Calculated properties

ωB97M-V/SMD//B3LYP-D4 predicts that aqueous Si-O bond rupture in the Si(OSiH3)2(NH2)-OSiH3 cluster model of Si oxynitride with HF and H3O⁺ as co-reactants (3 further explicit waters, etchant at 1 mol/L, its parts already together, an alternative to the lowest path found, associative path) (remark: this method missed its lab check) has a Gibbs energy barrier at 25 °C (largest rise from the reactants or any minimum reached first) of 45.3 kJ/mol.
DLPNO-CCSD(T)/CBS//B3LYP-D4 plus ωB97M-V/SMD solvation predicts that the aqueous cleavage of the Si-H bond of Si(SiH3)(CH3)(OH)-H (a cluster model of silicon with carbon) by F⁻ (3 further explicit waters, etchant at 1 mol/L, an alternative to the lowest path found, associative path) (remark: this method missed its lab check) has a Gibbs energy barrier at 25 °C (largest rise from the reactants or any minimum reached first) of 96.3 kJ/mol.
ωB97M-V/C-PCM//B3LYP-D4 predicts that Ge–Ge bond scission by OH⁻ in water for the germanium model cluster Ge(GeH3)F2–GeH3 (3 further explicit waters, etchant at 1 mol/L, associative path) (remark: this method missed its lab check; ωB97M-V's barriers for Ge and SiGe are far above those from measured etch rates) has a Gibbs energy barrier at 25 °C (largest rise from the reactants or any minimum reached first) of 97.3 kJ/mol and a log10 of the Eyring rate per bond in s⁻¹ (25 °C, 1 mol/L of etchant) of -4.3.
DLPNO-CCSD(T)/CBS//B3LYP-D4 plus ωB97M-V/SMD solvation predicts that the aqueous cleavage of the Si-C bond of Si(OH)3-C2H5 (a cluster model of a low-k film, as made or after a plasma) by F⁻ (3 further explicit waters, etchant at 1 mol/L, associative path) (remark: this method missed its lab check) has a Gibbs energy barrier at 25 °C (largest rise from the reactants or any minimum reached first) of 172.4 kJ/mol and a log10 of the Eyring rate per bond in s⁻¹ (25 °C, 1 mol/L of etchant) of -17.4.
r²SCAN-D4/SMD//B3LYP-D4 gives the aqueous cleavage of the Ga-As bond of Ga(OH)2(H2O)-AsH2 (a cluster model of GaAs) by HBr (3 further explicit waters, etchant at 1 mol/L, its parts already together, a path on which the metal first binds the new group) (remark: this method missed its lab check; the metal has fewer neighbors than in many solids, so may react far more easily than its film; the metal may hold too few waters; ωB97M-V's barriers on metals are below measured ones) a Gibbs energy barrier at 25 °C (largest rise from the reactants or any minimum reached first) of 65.3 kJ/mol and a log10 of the Eyring rate per bond in s⁻¹ (25 °C, 1 mol/L of preassociated etchant) of 1.4.
ωB97M-V/SMD//B3LYP-D4 gives the oxidative attack of H2O2 on the Ga–N bond of the Ga(OH)2(H2O)–NH2 cluster model of GaN in water (3 further explicit waters, etchant at 1 mol/L, multistep oxidation) (remark: this method missed its lab check; probably too high, as this functional overestimates saddles with a long O-O bond; the metal has fewer neighbors than in many solids, so may react far more easily than its film; the metal may hold too few waters; ωB97M-V's barriers on metals are below measured ones) a Gibbs energy barrier at 25 °C (largest rise from the reactants or any minimum reached first) of 162.2 kJ/mol and a log10 of the Eyring rate per bond in s⁻¹ (25 °C, 1 mol/L of etchant) of -15.6.
ωB97M-V/C-PCM//B3LYP-D4 gives F⁻ attack on an YF2(H2O)-OY(OH)2(H2O) cluster representing Y2O3 with Y–O bond rupture in aqueous medium (3 further explicit waters, etchant at 1 mol/L, an alternative to the lowest path found, a path on which the metal first binds the new group) (remark: this method missed its lab check; the metal has fewer neighbors than in many solids, so may react far more easily than its film; the metal may hold too few waters; ωB97M-V's barriers on metals are below measured ones; forms with a further bridge, which can be much lower, were left out) a Gibbs energy barrier at 25 °C (largest rise from the reactants or any minimum reached first) of 61.8 kJ/mol.
r²SCAN-D4/SMD//B3LYP-D4 predicts that aqueous acid attack by H3O⁺ on cluster-modeled In2O3 (In(OH)2(H2O)-OIn(OH)2(H2O)) with hydrolytic In-O bond rupture (3 further explicit waters, etchant at 1 mol/L, hydrolysis) (remark: this method missed its lab check; the metal has fewer neighbors than in many solids, so may react far more easily than its film; the metal may hold too few waters; ωB97M-V's barriers on metals are below measured ones; forms with a further bridge, which can be much lower, were left out) has a Gibbs energy barrier at 25 °C (largest rise from the reactants or any minimum reached first) of 47.6 kJ/mol and a log10 of the Eyring rate per bond in s⁻¹ (25 °C, 1 mol/L of etchant) of 4.5.
ωB97M-V/SMD//B3LYP-D4 gives the hydrolysis of the Si–C bond in Si(OH)3-C(SiH3)3 (a cluster model of SiC or SiCO) by water in aqueous solution (3 further explicit waters, in pure water, an alternative to the lowest path found, associative path) (remark: this method missed its lab check) a Gibbs energy barrier at 25 °C (largest rise from the reactants or any minimum reached first) of 128.4 kJ/mol.
r²SCAN-D4/SMD//B3LYP-D4 predicts that HF2⁻-induced Si–N scission of Si(NHSiH3)(OSiH3)(OH)-NHSiH3 (SiON cluster model) in water (3 further explicit waters, etchant at 1 mol/L, an alternative to the lowest path found, associative path) (remark: this method missed its lab check; ωB97M-V's Si-N barriers are far below those from measured etch rates) has a Gibbs energy barrier at 25 °C (largest rise from the reactants or any minimum reached first) of 42.0 kJ/mol.
ωB97M-V/C-PCM//B3LYP-D4 gives the aqueous oxidation of the Ge-Ge bond of GeH(GeH3)(SiH3)-GeH3 (a cluster model of SiGe) by peracetic acid (3 further explicit waters, etchant at 1 mol/L, one-step oxidation) (remark: this method missed its lab check; B3LYP-D4 and ωB97M-V disagree, so the saddle may be misplaced; probably too high, as this functional overestimates saddles with a long O-O bond; ωB97M-V's barriers for Ge and SiGe are far above those from measured etch rates) a Gibbs energy barrier at 25 °C (largest rise from the reactants or any minimum reached first) of 166.6 kJ/mol and a log10 of the Eyring rate per bond in s⁻¹ (25 °C, 1 mol/L of etchant) of -16.4.
LC-ωPBE-D3(BJ)/SMD//B3LYP-D4 gives the aqueous cleavage of the B-N bond of B(OH)2-NHBH2 (a cluster model of boron nitride) by OH⁻ (3 further explicit waters, etchant at 1 mol/L, associative path) (remark: this method missed its lab check) a Gibbs energy barrier at 25 °C (largest rise from the reactants or any minimum reached first) of 77.6 kJ/mol and a log10 of the Eyring rate per bond in s⁻¹ (25 °C, 1 mol/L of etchant) of -0.8.
ωB97M-V/C-PCM//B3LYP-D4 gives the aqueous oxidation of the Si-Si bond of SiF-Si at a corner of a ten-atom cage cut from silicon and capped with H, as on a (111) face (a cluster model of silicon) by HO2⁻ (3 further explicit waters, etchant at 1 mol/L, an alternative to the lowest path found, multistep oxidation) (remark: this method missed its lab check) a Gibbs energy barrier at 25 °C (largest rise from the reactants or any minimum reached first) of 71.8 kJ/mol.
ωB97M-V/SMD//B3LYP-D4 predicts that cleavage of the Si–C bond in SiF3-CH3, a molecular model of low-k organosilicate glass, by the F⁻ ion in water (4 further explicit waters, etchant at 1 mol/L, an alternative to the lowest path found, associative path) (remark: this method missed its lab check; a structure keeps a stray imaginary mode) has a Gibbs energy barrier at 25 °C (largest rise from the reactants or any minimum reached first) of 138.3 kJ/mol.
LC-ωPBE-D3(BJ)/SMD//B3LYP-D4 predicts that H3PO4-assisted hydrolysis of the Si–O bond in the silicon oxynitride cluster model Si(NH2)3-OSiH3 in aqueous solution (3 further explicit waters, etchant at 1 mol/L, an alternative to the lowest path found, associative path) (remark: this method missed its lab check) has a Gibbs energy barrier at 25 °C (largest rise from the reactants or any minimum reached first) of 102.1 kJ/mol.
PBE0-D3(BJ)/SMD//B3LYP-D4 gives the aqueous oxidation of the Si-C bond of SiF3-CH3 (a cluster model of a low-k organosilicate) by HO2⁻ (3 further explicit waters, etchant at 1 mol/L, multistep oxidation) (remark: this method missed its lab check; B3LYP-D4 and ωB97M-V disagree, so the saddle may be misplaced) a Gibbs energy barrier at 25 °C (largest rise from the reactants or any minimum reached first, even off the path) of 108.9 kJ/mol and a log10 of the Eyring rate per bond in s⁻¹ (25 °C, 1 mol/L of etchant) of -6.3.
PBE0-D3(BJ)/SMD//B3LYP-D4 gives the aqueous Si(OH)2F-OSiH3 + OH⁻ reaction (Si–O cleavage, SiO2 cluster model) (1 further explicit water, etchant at 1 mol/L, associative path) (remark: this method missed its lab check; with so few waters the separated reactants lie too high, so the etchant seems too reactive) a Gibbs energy barrier at 25 °C (largest rise from the reactants or any minimum reached first) of 52.4 kJ/mol and a log10 of the Eyring rate per bond in s⁻¹ (25 °C, 1 mol/L of etchant) of 3.6.
LC-ωPBE-D3(BJ)/SMD//B3LYP-D4 predicts that F⁻ attack on a Ge(SiH3)(OH)2-SiH3 cluster representing SiGe with Ge–Si bond rupture in aqueous medium (4 further explicit waters, etchant at 1 mol/L, associative path) (remark: this method missed its lab check; ωB97M-V's barriers for Ge and SiGe are far above those from measured etch rates) has a Gibbs energy barrier at 25 °C (largest rise from the reactants or any minimum reached first) of 144.5 kJ/mol and a log10 of the Eyring rate per bond in s⁻¹ (25 °C, 1 mol/L of etchant) of -12.5.
PBE0-D3(BJ)/SMD//B3LYP-D4 gives the aqueous GeH3-SnH3 + HF2⁻ reaction (Ge–Sn cleavage, GeSn cluster model) (3 further explicit waters, etchant at 1 mol/L, direct path with no adduct) (remark: this method missed its lab check) a Gibbs energy barrier at 25 °C (largest rise from the reactants or any minimum reached first) of 131.3 kJ/mol and a log10 of the Eyring rate per bond in s⁻¹ (25 °C, 1 mol/L of etchant) of -10.2.
ωB97M-V/C-PCM//B3LYP-D4 gives hydrolytic cleavage of the silicon–oxygen bond of the SiO2 model compound Si(OSiH3)F2-OSiH3 facilitated by aqueous HF (3 further explicit waters, etchant at 1 mol/L, associative path) (remark: this method missed its lab check) a Gibbs energy barrier at 25 °C (largest rise from the reactants or any minimum reached first) of 76.3 kJ/mol and a log10 of the Eyring rate per bond in s⁻¹ (25 °C, 1 mol/L of etchant) of -0.6.
r²SCAN-D4/SMD//B3LYP-D4 predicts that the aqueous cleavage of the Si-O bond of Si(OH)3-OSi(OH)3 (a cluster model of SiO2) by acid hydrolysis with H3O⁺ (1 further explicit water, etchant at 1 mol/L, associative path) (remark: this method missed its lab check; with so few waters the separated reactants lie too high, so the etchant seems too reactive) has a Gibbs energy barrier at 25 °C (largest rise from the reactants or any minimum reached first) of 84.3 kJ/mol and a log10 of the Eyring rate per bond in s⁻¹ (25 °C, 1 mol/L of etchant) of -2.0.
ωB97M-V/SMD//B3LYP-D4 predicts that the aqueous cleavage of the Si-O bond of Si(OSiH3)2F-OSiH3 (a cluster model of SiO2) by NH2O⁻ (3 further explicit waters, etchant at 1 mol/L, an alternative to the lowest path found, associative path) (remark: this method missed its lab check) has a Gibbs energy barrier at 25 °C (largest rise from the reactants or any minimum reached first) of 60.0 kJ/mol.
r²SCAN-D4/SMD//B3LYP-D4 predicts that the aqueous cleavage of the Si-O bond of Si(OPO(OH)2)(OSiH3)2-OSiH3 (a cluster model of SiO2) by HF (3 further explicit waters, etchant at 1 mol/L, associative path) (remark: this method missed its lab check) has a Gibbs energy barrier at 25 °C (largest rise from the reactants or any minimum reached first) of 30.5 kJ/mol and a log10 of the Eyring rate per bond in s⁻¹ (25 °C, 1 mol/L of etchant) of 7.4.
ωB97M-V/C-PCM//B3LYP-D4 predicts that Si–O bond cleavage in the silicon oxynitride cluster model Si(OSiH3)2(NH2)-OSiH3 by F⁻ in aqueous solution (3 further explicit waters, etchant at 1 mol/L, associative path) (remark: this method missed its lab check) has a Gibbs energy barrier at 25 °C (largest rise from the reactants or any minimum reached first) of 73.9 kJ/mol and a log10 of the Eyring rate per bond in s⁻¹ (25 °C, 1 mol/L of etchant) of -0.2.